rev-vdW-DF2 run on reaction SiH3CH3* → CH3* + SiH3* on Ni-terminated δ-Ni2Si(100) (axes b < a < c) precovered with 2.9 CH2CHCH2 per nm², simulation cell of 1.05 nm² in the surface plane (remark: the barrier may be too high, as the path starts above the reactants' lowest state; the layer rearranges into a higher form than its reference, and a lower one may exist; an earlier saddle may be higher) finished: C-Si separation at the saddle point for the dissociating bond = 3.02 Å, absolute value of the transition-state imaginary frequency, frozen slab = 299 1/cm, net charge on the adsorbate at the saddle point (Bader partitioning) = -0.14 e, ΔZPE‡ (forward) = 0.00 eV